First-principles data

[TM] Sc4SiTe3 (P2/c), S replacing Te (site 1 of 3), 1-in-12 replacement (remark: doubtful: it includes the strain energy of another functional's geometry): substitution energy E_sub = -1.30 eV
[vdW-DF-cx] AlGa2PSb2 (P1), neutral Al antisite on the Ga site (site 3 of 4), 36-atom simulation cell, with respect to the elemental phases (remark: doubtful: it includes the strain energy of another functional's geometry): E_form = -0.26 eV
[HSE06 hybrid DFT] stannite Cu2HgGeS4 (I-42m), P substituting for Hg, 1 in 4 (remark: doubtful: the run may have ended in a false, metastable or unconverged electronic or spin state): substitution energy E_sub = 2.31 eV
[r2SCAN+SOC] AgInBi (Immm), (001) surface, 17.6 Å film: vacuum work function = 4.26 eV
[DFT (PBEsol)] BaH4O2Br2 (C2/c), N substituting for O, 1 in 16: substitution energy E_sub = 4.51 eV
[HSE06 hybrid DFT] SnCsF2Br (Cm), neutral F vacancy, supercell size: 35 atoms: computed widest DOS gap near the Fermi level EF = 1.735 eV, computed energy of the lowest unoccupied state relative to the highest occupied state = 1.669 eV, net spin magnetic moment per cell = 1 Bohr magnetons, maximum atom-resolved spin moment = 0.108 Bohr magnetons
[r2SCAN meta-GGA] K4CdCl6 (R-3c), neutral Cl vacancy, 44-atom cell: net spin magnetic moment per cell = 1 Bohr magnetons, maximum atom-resolved spin moment = 0.281 Bohr magnetons
[HSE06 hybrid DFT] Y5Pd4In (P4/mmm), Ca substituting for Y (14-fold site), 1 in 20: density of states within about 0.4 eV of the Fermi energy = 0.499 states/eV per atom
[rVV10] Al2Nb2Hf (P4/mbm), Si replacing Al, 1-in-12 replacement: density of states within about 0.4 eV of the Fermi energy = 0.614 states/eV per atom
[r2SCAN meta-GGA] Zn3Cd2Mg3O8 (Cm), S replacing O (site 4 of 8), 1-in-16 replacement: computed widest DOS gap near the Fermi level EF = 1.216 eV, computed energy of the lowest unoccupied state relative to the highest occupied state = 1.216 eV
[HSE12] Ca2CrNbO6 (P21/c), (010) surface, 11.0 Å film (remark: not the ground state): magnetic moment = 0.30 μ_B/atom
[MACE-MPA-0 (machine-learned potential)] PdPt2Ti2 (P4/mbm) (remark: without LO-TO splitting): highest optical phonon frequency at Γ = 298 1/cm
[r2SCAN meta-GGA] Cu9Zr2Y (R-3m), neutral Cu vacancy (site 2 of 3), 36-atom simulation cell, with respect to the elemental phases: E_form = 1.02 eV
[DFT (PBEsol)] nickel disilicide, thin film exposing the (311) face, ca. 15 Å thick, outermost silicon exchanged for aluminum: density of states within about 0.2 eV of the Fermi energy = 0.326 states/eV per atom
[HSE06 hybrid DFT] CsLiMgS2 (I-4m2): electron band mass = 0.45 m₀
[rMGGAC] CoSb2-type iridium pernitride, Ta replacing Ir, 1-in-12 replacement: computed widest DOS gap near the Fermi level EF = 0.316 eV, computed energy of the lowest unoccupied state relative to the highest occupied state = 0.316 eV
[r2SCAN meta-GGA] BiTa3K2Cs2O12 (Fmmm): crystallographic density Dx = 7.772 g/cm³, mean NN distance = 2.185 Å, a-axis lattice constant = 8.184 Å, lattice parameter b = 11.56 Å, unit-cell edge length c = 11.63 Å, average nearest-neighbor distance around K (CN = 12) = 2.872 Å
[DFT-LDA] Al2Sc6O (Fm-3m), (111) surface, slab thickness = 20.2 Å: density of states within about 0.2 eV of the Fermi energy = 1.104 states/eV per atom
[DFT (PBEsol)] magnesium metavanadate (C2/m) (remark: doubtful: this method may have relaxed the cell to another structure than the given one): isotropic shear modulus μ (Hill approximation) = 26.98 GPa, Hill Young's modulus EH = 65.66 GPa
[r2SCAN meta-GGA] hafnium diantimonide (I4/mcm), (101) surface, slab thickness = 11.3 Å: vacuum work function = 4.40 eV
[HSE06 hybrid DFT] Pt3La3P2 (Cmcm): density of states within about 0.4 eV of the Fermi energy = 0.348 states/eV per atom
[r2SCAN+SOC] MoWGe2 (P-6m2), (11-20) surface, slab thickness = 11.1 Å: vacuum work function = 4.54 eV
[HSE06 hybrid DFT] PtZr2Mg (P4mm): density of states within about 0.4 eV of the Fermi energy = 0.420 states/eV per atom
[r2SCAN meta-GGA] CoCr (Pmma), (001) surface, slab thickness = 17.2 Å: density of states within about 0.2 eV of the Fermi energy = 1.054 states/eV per atom
[r2SCAN meta-GGA] CaFAt, Lu substituting for Ca in a sheet, 1 in 8: net spin magnetic moment per cell = 1 Bohr magnetons, maximum atom-resolved spin moment = 0.275 Bohr magnetons
[DFT (PBEsol)] Sc5Ti3N8 (R-3m), neutral N vacancy (next to 4 Sc and 2 Ti), 32-atom cell: density of states within about 0.4 eV of the Fermi energy = 0.284 states/eV per atom
[DFT-LDA] dihafnium selenide, thin film exposing the (0001) face, ca. 12 Å thick, outermost hafnium exchanged for tin (remark: doubtful): vacuum work function = 3.55 eV
[DFT-LDA] AlBP2 (Pmn21), In replacing Al, 1-in-8 replacement (remark: doubtful: it includes the strain energy of another functional's geometry): substitution energy E_sub = 1.23 eV
[SCAN+rVV10] Ti2Ta2N3 (Fmmm): density of states within about 0.4 eV of the Fermi energy = 0.445 states/eV per atom
[DFT (PBEsol)] Sn2Co2Cu (Pmma), Al replacing Sn (6-fold site), 25% Al-doped: a-axis lattice constant = 5.123 Å, lattice parameter b = 3.981 Å, unit-cell edge length c = 7.013 Å, mean dopant-site bond length (CN = 6) = 2.480 Å, relative variation of the volume per atom = -3.770 %
[DFT (PBEsol)] Cd3ZnMg4S8 (P1): direction-averaged hole mass mh (harmonic mean) = 0.650 m₀, mixing energy relative to MgCdS2 and MgZnS2 in the Cm structure = 1.645 meV/atom
[vdW-DF3-opt2] Sn2Au3Pd2 (C2/m), (110) surface, slab thickness = 9.8 Å (remark: doubtful: it includes the strain energy of another functional's geometry): γ_surf = 0.97 J/m²